polar orthorhombic (Pca21) ZrO₂ with S on 1.56% of the anion sites, zero stress, Zr₃₂O₆₃S supercell, homogeneous switching with the polar and spacer layers exchanging roles | r2SCAN+rVV10 (remark: this method missed its lab check; the saddle didn't fully converge; real films switch at far lower fields) | intrinsic coercive field from the path's steepest slope (forward) 10.3 MV/cm | intrinsic coercive field from the path's steepest slope (backward) 7.9 MV/cm
hydroxylated α-Al₂O₃(0001) surface with 15.3 bridging OH groups per nm², surface O atom (bonded to H and 2 Al, and to V of the adsorbate; donating 2 H bonds to O; level with the adsorbate-free surface's top heavy atom; one of 2 alike) beside the adsorbed product of the step O-H* + VOCl3 → O-VOCl2* + HCl, adsorbate coverage of 0.73 per nm² | HSE06 ΔSCF on r2SCAN+rVV10 geometries (remark: its lab check passed, but had no case like this; the product may have lower forms) | core-level O 1s binding energy (from the vacuum level of the adsorbate-free surface, calibrated to one measured line) 535.68 eV | core-level O 1s binding-energy shift (relative to the substrate's own line) 1.52 eV
tungsten substituting for gallium together with added hydrogen near the amorphous SiO₂/amorphous InGaZnO₄ interface, 0.3 Å into the a-InGaZnO₄ from interface 1 | r²SCAN (remark: one site in one model; the passivant doesn't stay bonded at the defect; its depth differs with its charge; not checked against measurements) | binding energy (positive if bound) relative to interstitial H 6.0 Å into the amorphous InGaZnO4 (Fermi level at the CBM of amorphous InGaZnO4) 0.18 eV
gaseous POF3, name: phosphoryl fluoride | binary-encounter-Bethe (BEB) theory on G0W0 levels//ωB97X-D3(BJ) (remark: not checked against measurements) | electron-impact ionization rate coefficient (Maxwellian electrons, kT = 2 eV) 2.1e-17 m³/s | electron-impact ionization rate coefficient (Maxwellian electrons, kT = 3 eV) 3.1e-16 m³/s | electron-impact ionization rate coefficient (Maxwellian electrons, kT = 5 eV) 3.5e-15 m³/s | electron-impact ionization rate coefficient (Maxwellian electrons, kT = 10 eV) 2.8e-14 m³/s
reaction hfac* + HI* → Hhfac* + I* on Cu(111), Hhfac: hexafluoroacetylacetone (enol), hfac: hexafluoroacetylacetonate | RPBE//rev-vdW-DF2 (remark: not checked against measurements) | reaction energy (each species adsorbed separately) -1.82 eV
one hafnium atom adsorbed on the bare (001) face of β-phase Mo₂N | rev-vdW-DF2 (remark: the same calculation in r2SCAN+rVV10 missed its lab check on metal adatoms) | adsorption energy from the free atom (negative if bound) -5.659 eV
interstitial H near the interface of Si3N4 on Si(111), 1.3 Å into the amorphous Si3N4 from interface 2, bonded to 1 N at charge +1, bonded to 1 N at charge -1 | HSE (remark: one site in one model; its rebonding leaves an atom further out short of a bond; the H stays a proton, with its electrons on the stack's own atoms; not converged with the cell's size; this method missed its lab check) | effective correlation energy U (charge 0) 0.01 eV
alpha-quartz SiO₂ (P3₂21), Ga(Si)–Mg(Si) complex, charge 0, spin 1/2, about C1 symmetry, nucleus: Si with 4 O at 1.56 to 1.64 Å, 3.96 Å from the atom with the most spin | HSE | net spin on the atom (in its Voronoi cell) 0.000 electrons
low-density a-InGaZnO₄ model with ρ = 5.24 g·cm⁻³, O atom (neighbours Ga at 1.80 Å (which has 4 O), Zn at 1.92 Å (4 O), Zn at 1.92 Å (4 O)), quenched, defect-free, sample ID 8, 1 eV broadening applied, energy calibrant: measured ZnO peak | r2SCAN with half a core hole (remark: not checked against measurements; a learned potential made the glass) | peak cross-section of the O K-edge absorption (1st of 3 peaks) 1.01 Mb | peak cross-section of the O K-edge absorption (2nd of 3 peaks) 0.98 Mb | peak cross-section of the O K-edge absorption (3rd of 3 peaks) 0.68 Mb
Al–N bond-breaking reaction in the etching of AlN by aqueous HF₂⁻ with NH₄⁺, modeled by the Al(OH)₂(H₂O)-NHAl(OH)₂(H₂O) cluster, via initial addition of the incoming ligand to the metal, 1 M etchant as a preformed complex, 3 added explicit waters | ωB97M-V/SMD//B3LYP-D4 (remark: this method missed its lab check; includes the metal's uptake of water; the metal may hold too few waters; forms with a further bridge, which can be much lower, were left out) | electronic energy of the product complex relative to the separated reactants -210.5 kJ/mol
substitutional Ga on the Ta site in amorphous Cu₅₀Ta₅₀, averaged over sites | r²SCAN (remark: this method missed its lab check; a learned potential made the glass; only 2 sites gave a value; sites were chosen for an easy hop of the host's atom) | activation energy of the vacancy hop relative to Ta's own (barrier difference less binding) -0.08 eV
ordered Mg₀.₁₂₅Zn₀.₈₇₅Se (F4̄3m), point defect Y(Zn), ordered alloy, Wyckoff position 4b, coordinated by 4 Se at an average distance of 2.47 Å | r2SCAN with HSE06 band edges (remark: this method missed its lab check) | highest stable charge 1 e | lowest stable charge 0.00 e
rocksalt-structured GaN with 4.17% of its cation sites taken by Mg and 2.08% by Ta, fully relaxed, single Ga₄₅Mg₂TaN₄₈ SQS | GGA-PBEsol (remark: not checked against measurements) | lattice constant a 4.232 Å
Ir(CH₂CHCH₂)₃* → Ir(CH₂CHCH₂)₂* + CH₂CHCH₂* on Ir(111) with 3.1 CH₂CHCH₂/nm² preadsorbed, simulation cell of 1.61 nm² in the surface plane | RPBE//rev-vdW-DF2 (remark: the clean surface's value is doubtful; it binds differently on the clean surface) | energy of the transition state less that on the clean surface, both relative to the gas 1.05 eV
o-HfO₂ (Pca2₁), point defect Oᵢ, spin-polarized, total moment 0 μB at charge state +2 and 1 μB at charge state +1, not the lowest-energy structure but a metastable one at charge state +1 | HSE (remark: a lower electronic state was found; one charge is never the lowest (negative U); such energies were too low in their lab check) | vertical emission energy if radiative (electron capture at charge +2) 0.57 eV | vertical photoionization energy (hole release from charge +2) 5.52 eV
chd adsorbed on Rh(100), chd: 1,3-cyclohexadiene | rev-vdW-DF2 | shortest bond from adsorbate C to surface Rh 2.13 Å | shortest bond from adsorbate H to surface Rh 1.89 Å | longest C-C bond length within the adsorbate 1.53 Å | C-H bond length within the adsorbate 1.15 Å